Computed values

r²SCAN+U+rVV10 run on MnCl2 (space group Pn-3m) finished: atomic volume = 27 Å³/atom
r²SCAN+U+rVV10 run on RbFeCl3 (space group C2/c) finished: atomic volume = 25 Å³/atom
DFT-PBE run on ordered BiTe0.5S0.5 (space group P3m1) finished: atomic volume = 33 Å³/atom
DFT-PBE run on Rh2Sb3 (space group P63/mmc) finished: atomic volume = 22 Å³/atom